Calculated properties

Calculations on Ta3Nb2W3 (Immm) with r2SCAN yield an interband ε2 (3 eV) of 19 and an interband ε2 (5 eV) of 19.
With r2SCAN, we obtain for In2Sn5 (R-3m) an interband ε2 (0.5 eV) of 145, an interband ε2 (0.75 eV) of 74, an interband ε2 (1 eV) of 56, an interband ε2 (1.25 eV) of 39, an interband ε2 (1.5 eV) of 31 and an interband ε2 (2 eV) of 24.
Calculations on MgZr3Co4 (R-3m) with r2SCAN yield an interband ε2 (3 eV) of 19 and an interband ε2 (5 eV) of 10.
Calculations on TbPdGe2 (Immm) with r2SCAN yield an interband ε2 (3 eV) of 14 and an interband ε2 (5 eV) of 9.3.
With r2SCAN, we obtain for LaIrSi (P2_1/c) an interband ε2 (3 eV) of 16 and an interband ε2 (5 eV) of 9.4.
Calculations on Zr6AlN (R-3) with r2SCAN yield an interband ε2 (0.5 eV) of 62, an interband ε2 (0.75 eV) of 48, an interband ε2 (1 eV) of 34, an interband ε2 (1.25 eV) of 31, an interband ε2 (1.5 eV) of 27 and an interband ε2 (2 eV) of 20.
Calculations on TbFe4Al9Si6 (P42/nmc) with r2SCAN yield an interband ε2 (0.5 eV) of 19, an interband ε2 (0.75 eV) of 25, an interband ε2 (1 eV) of 29, an interband ε2 (1.25 eV) of 25, an interband ε2 (1.5 eV) of 24 and an interband ε2 (2 eV) of 30.
With r2SCAN, we obtain for Hf2InN (R-3m) an interband ε2 (0.5 eV) of 27, an interband ε2 (0.75 eV) of 23, an interband ε2 (1 eV) of 27, an interband ε2 (1.25 eV) of 26, an interband ε2 (1.5 eV) of 25 and an interband ε2 (2 eV) of 24.
With r2SCAN, we obtain for Hf2PdCu (P4/mmm) an interband ε2 (0.5 eV) of 78, an interband ε2 (0.75 eV) of 75, an interband ε2 (1 eV) of 43, an interband ε2 (1.25 eV) of 25, an interband ε2 (1.5 eV) of 20 and an interband ε2 (2 eV) of 11.
With r2SCAN, we obtain for Mn3Al5 (I4/mmm) an interband ε2 (0.5 eV) of 45, an interband ε2 (0.75 eV) of 41, an interband ε2 (1 eV) of 40, an interband ε2 (1.25 eV) of 37, an interband ε2 (1.5 eV) of 28 and an interband ε2 (2 eV) of 28.
Calculations on Ca4RhGa (C2/c) with r2SCAN yield an interband ε2 (0.5 eV) of 63, an interband ε2 (0.75 eV) of 53, an interband ε2 (1 eV) of 36, an interband ε2 (1.25 eV) of 26, an interband ε2 (1.5 eV) of 21 and an interband ε2 (2 eV) of 12.
Calculations on GaSnGe2 (I-42d) with r2SCAN yield an interband ε2 (0.5 eV) of 6.8, an interband ε2 (0.75 eV) of 3.2, an interband ε2 (1 eV) of 5.2, an interband ε2 (1.25 eV) of 7.7, an interband ε2 (1.5 eV) of 8.3 and an interband ε2 (2 eV) of 6.4.
Calculations on PdCuSi (P4/nmm) with r2SCAN yield an interband ε2 (0.5 eV) of 80, an interband ε2 (0.75 eV) of 55, an interband ε2 (1 eV) of 40, an interband ε2 (1.25 eV) of 19, an interband ε2 (1.5 eV) of 14 and an interband ε2 (2 eV) of 11.
Calculations on Ag2BiGeTe4 (I-42m) with r2SCAN+rVV10 yield an interband ε2 (3 eV) of 11 and an interband ε2 (5 eV) of 6.4.
With r2SCAN, we obtain for Zr3Zn2Al (P4/mmm) an interband ε2 (3 eV) of 15 and an interband ε2 (5 eV) of 8.9.
With r2SCAN, we obtain for Yb3Sn5 (Cmcm) an interband ε2 (0.5 eV) of 70, an interband ε2 (0.75 eV) of 67, an interband ε2 (1 eV) of 43, an interband ε2 (1.25 eV) of 37, an interband ε2 (1.5 eV) of 32 and an interband ε2 (2 eV) of 28.